Computed values

DFT (PBEsol) run on (11-20) Mo3MnGa2C2 surface in P3m1, 4.5 Å film finished: surface energy per unit area = 2.54 J/m2
r2SCAN+SOC run on (100) Tl2ZnSiTe4 surface in I-42m, 8.3 Å film (remark: doubtful: it includes the strain energy of another functional's geometry) finished: surface energy per unit area = 0.18 J/m2
SevenNet-l3i5 (machine-learned potential) run on (010) CaNi2P4 surface in Fddd, 9.2 Å film finished: surface energy per unit area = 0.63 J/m2
DFT (PBEsol) run on (100) ZnTe surface in P4_2/mnm, 7.4 Å film finished: surface energy per unit area = 0.11 J/m2 [lab value: ZnTe (F-43m): surface energy = 0.56 J/m² ((110) face, fracture energy, fracture experiments)]
SCAN+rVV10 run on (10-10) Sc3Pt2 surface in P-3m1, 11.8 Å film (remark: doubtful: it includes the strain energy of another functional's geometry) finished: surface energy per unit area = 2.05 J/m2
SevenNet-0 (machine-learned potential) run on (11-20) Co2NiCu surface in P3m1, 6.2 Å film finished: surface energy per unit area = 2.01 J/m2
HSE06 hybrid DFT run on V2W in P-3m1, (10-10) surface, 3.7 Å film (remark: doubtful: it includes the strain energy of another functional's geometry) finished: surface energy per unit area = 2.95 J/m2
r2SCAN+SOC run on (010) CaAu3Sn3 surface in P2_1/m, 4.7 Å film (remark: doubtful: it includes the strain energy of another functional's geometry) finished: surface energy per unit area = 0.59 J/m2
DFT (PBEsol) run on NiGaO3 in R-3, (001) surface, 8.8 Å film finished: surface energy per unit area = 0.95 J/m2
r2SCAN meta-GGA run on (110) LaCoPdP2 surface in P4/nmm, 4.1 Å film finished: surface energy per unit area = 1.19 J/m2
DFT (PBEsol) run on (11-20) AuCuGa2O4 surface in P-6m2, 4.5 Å film finished: surface energy per unit area = 1.14 J/m2
BLYP run on (101) MoCo3Al2 surface in P4/mmm, 5.2 Å film (remark: doubtful: it includes the strain energy of another functional's geometry) finished: surface energy per unit area = 2.17 J/m2
PBEsol+SOC run on (10-10) GdPt2In surface in P6_3/mmc, 7.9 Å film finished: surface energy per unit area = 1.68 J/m2
DFT (PBEsol) run on (100) Ra2PdO3 surface in Immm, 7.9 Å film finished: surface energy per unit area = 0.86 J/m2
DFT (PBEsol) run on (11-20) AgAlSe2 surface in R-3m, 5.6 Å film finished: surface energy per unit area = 0.47 J/m2
PET-OMat-S (machine-learned potential) run on (100) MgZn2S2Te surface in Imm2, 6.0 Å film finished: surface energy per unit area = 0.32 J/m2
DFT (PBEsol) run on (100) Ba5SSe4 surface in Immm, 9.2 Å film finished: surface energy per unit area = 0.65 J/m2
PET-OMAD-S (machine-learned potential) run on (11-20) TaMo3C2N2 surface in P-6m2, 4.3 Å film finished: surface energy per unit area = 2.97 J/m2
r2SCAN meta-GGA run on (010) MgCdZn2Se4 surface in Cm, 10.3 Å film finished: surface energy per unit area = 0.42 J/m2
PBEsol+D3(BJ) run on (010) InGaP2 surface in Cm, 6.0 Å film (remark: doubtful: it includes the strain energy of another functional's geometry) finished: surface energy per unit area = 1.06 J/m2
DFT (PBEsol) run on V3Mo3Sb2 in R32, (10-10) surface, 8.1 Å film finished: surface energy per unit area = 2.26 J/m2
SevenNet-0 (machine-learned potential) run on Cs2CuMnCl6 in I4/mmm, (100) surface, 10.8 Å film finished: surface energy per unit area = 0.09 J/m2
HSE06 hybrid DFT run on (100) Zr5In surface in Cmmm, 4.4 Å film (remark: doubtful: it includes the strain energy of another functional's geometry) finished: surface energy per unit area = 1.48 J/m2
HSE06 hybrid DFT run on (100) Co2Cu5 surface in C2/m, 8.2 Å film (remark: doubtful: it includes the strain energy of another functional's geometry) finished: surface energy per unit area = 1.46 J/m2
HSE12s run on (11-20) Ti4AlSiN2 surface in P-6m2, 4.4 Å film (remark: doubtful: it includes the strain energy of another functional's geometry) finished: surface energy per unit area = 2.30 J/m2
r2SCAN+D3(BJ) run on (100) ScZrIn surface in I4mm, 6.6 Å film finished: surface energy per unit area = 1.71 J/m2
r2SCAN meta-GGA run on (010) La2AgF8 surface in C2/m, 16.9 Å film finished: surface energy per unit area = 0.46 J/m2
DFT (PBEsol) run on (010) Cd4HgSeTe4 surface in Cm, 4.5 Å film finished: surface energy per unit area = 0.21 J/m2
DFT-LDA run on (100) HfCuGe2 surface in P4/nmm, 7.5 Å film (remark: doubtful: it includes the strain energy of another functional's geometry) finished: surface energy per unit area = 1.96 J/m2
HSE06 hybrid DFT run on Pd2Ni6N in Fm-3m, (111) surface, 12.7 Å film (remark: doubtful: it includes the strain energy of another functional's geometry) finished: surface energy per unit area = 1.72 J/m2
r2SCAN meta-GGA run on (100) Rb2PdSSe surface in Imm2, 5.6 Å film finished: surface energy per unit area = 0.73 J/m2
r2SCAN+D3(BJ) run on (110) RuPt4Pd surface in P4/mmm, 5.8 Å film finished: surface energy per unit area = 2.71 J/m2